{"formula": "B4Al2N5P", "sg": "P3m1", "xc": "revPBE", "remark": "doubtful", "near-Fermi-level density of states (DOS, window half-width ≈ 0.4 eV) [states/eV per atom]": 0.067}
{"formula": "Hf3Al3C5", "sg": "P63/mmc", "case": "+1% (0001) biaxial strain, out-of-plane dimension fixed", "xc": "r²SCAN", "near-Fermi-level density of states (DOS, window half-width ≈ 0.4 eV) [states/eV per atom]": 0.077}